We ran r2SCAN-D4//ωB97X-D3(BJ) on the reactant complex of the gas-phase reaction HfCpCl3 + Si(NH2)4 → Hf(NHSi(NH2)3)Cl3 + CpH (singlet; second reactant: a molecular model of an amino group; surface modeled: silicon nitride) (remark: not checked against measurements) and found that its enthalpy at 298 K with respect to the infinitely separated reactants is -115.8 kJ/mol.
When Ge substituting for N in GaN (total magnetic moment 1 μB for q = 0 and 0 μB for q = -1) is calculated with HSE06 + one-dimensional multiphonon theory (remark: from an extrapolated curve; other routes probably dominate; such values missed their lab check badly, and real capture can be far faster), the direct MPE hole capture cross section at 300 K (initial charge -1) is 1.7e-20 cm², the direct MPE hole capture cross section at 150 K (initial charge -1) is 5.9e-21 cm², the direct MPE hole capture cross section at 450 K (initial charge -1) is 8.3e-20 cm², the hole trapping coefficient at 300 K via direct multiphonon emission, trap charge state -1 prior to capture is 1.7e-13 cm³/s and the E_a(σ_p) near 300 K, q = -1 before capture is 0.08 eV.
When the reaction Al(Me-amd)Cl2* → AlCl2* + Me-amd* on Al/Sc-terminated Al3Sc(111) (Me-amd: N,N'-dimethylacetamidinate) is calculated with RPBE//rev-vdW-DF2 (remark: this method puts whole depositions too far uphill; a pose with a barely broken bond is lower), the reaction energy with each species adsorbed separately is 0.27 eV.
We ran hybrid DFT (HSE06) on Y substituting for Ta in B-Ta2O5 (remark: a charge may not be stable) and found that its ZPL (e⁻ capture at q = -1) is 3.58 eV, its relaxation energy for electron capture in charge state -1 is 1.65 eV, its average vibrational quantum for electron capture by a centre of charge -1 is 52 meV, its lower bound on the Huang–Rhys factor S for electron capture in charge state -1 is 31.9, its classical barrier height E_b for radiationless electron capture at defect charge -1 is 0.56 eV and its luminescence band maximum for radiative capture of an electron by the defect with charge -1 is 1.93 eV.
When a Zn atom (bonded to 4 O; 3.59 Å from the defect) at an O vacancy (charge 0; the missing O was bonded to 1 In, 2 Ga and 1 Zn; nearest metals Ga at 1.6 Å, Ga at 1.7 Å, Zn at 1.8 Å, In at 2.8 Å and Ga at 3.2 Å) in amorphous In-Ga-Zn oxide (In:Ga:Zn = 1:3:6) is calculated with DFT (r2SCAN) (remark: such values missed their lab check; a learned potential made the glass), the ⁶⁷Zn quadrupole coupling constant (C_Q) is 49.3 MHz and the quadrupole asymmetry parameter η is 0.30.
We ran r2SCAN+rVV10 on wurtzite Zn0.67Mg0.33O with Y on 4.17% of the cation sites and compensating vacancies on 2.08% of the cation sites (stress-free, one quasi-random Zn29Mg16Y2O48 cell, uniform polarization reversal through the layered hexagonal structure) and found that its half of the polarisation reversal 2P_s along the c-axis is 72.3 μC/cm2, its mean displacement of the anion sublattice relative to the cation sublattice is 1.065 Å and its effective anion charge averaged over the switching path is -2.01 e.
We ran r2SCAN-D4//ωB97X-D3(BJ) on the gas-phase dissociation Mo(CO)3(CNMe) → Mo(CO)3 + CNMe (CNMe: methyl isocyanide) (remark: not checked against measurements) and found that its bond dissociation energy D_0 is 1.90 eV.
When the Langmuir–Hinshelwood step RhF6(a) + Al(a) → RhF5(a) + AlF(a) on the Al/Rh-terminated (110) face of RhAl is calculated with rev-vdW-DF2 (remark: this method puts whole depositions too far uphill), the reaction energy with each species adsorbed separately is -4.72 eV.